1. Mo₂SSe₃ in P3̄m1: r²SCAN+rVV10 direction-averaged hole mass mh (harmonic mean) 0.903 m_0